r2SCAN+U predicts that MnZrO3 (space group #161) has a volume of 12.2 A^3/atom. r2SCAN+rVV10 gives Zn2SiO3Se (space group #57) a volume of 15.2 A^3/atom. r2SCAN gives Sr3SnOSe4 (space group #36) a volume of 27.2 A^3/atom. r2SCAN gives SrLaVO4 (space group #9) a volume of 13.5 A^3/atom. r2SCAN+rVV10 predicts that PtMoO5 (space group #2) has a volume of 11.4 A^3/atom. r2SCAN+U predicts that NiTiMoO6 (space group #13) has a volume of 10.5 A^3/atom. r2SCAN predicts that BaSn2O5 (space group #15) has a volume of 15.6 A^3/atom. r2SCAN+rVV10 gives PtSnO4(CO2) (space group #186) a volume of 13.3 A^3/atom. r2SCAN gives MgPtAl (space group #194) a volume of 15.9 A^3/atom. r2SCAN gives VCo7 (space group #187) a volume of 10.8 A^3/atom. r2SCAN+rVV10 gives Au2(O2)F6 (space group #20) a volume of 16.1 A^3/atom. r2SCAN gives Fe2Ru4AlGe (space group R-3m) a volume of 13.2 A^3/atom. r2SCAN+U+rVV10 gives BiCuNi2O6 (space group #146) a volume of 10.7 A^3/atom. r2SCAN predicts that Sc2Be2C2S (space group #166) has a volume of 11.5 A^3/atom. r2SCAN gives AlMo2N5 (space group #2) a volume of 13.9 A^3/atom. r2SCAN+rVV10 predicts that La2SbO5 (space group #2) has a volume of 15.6 A^3/atom.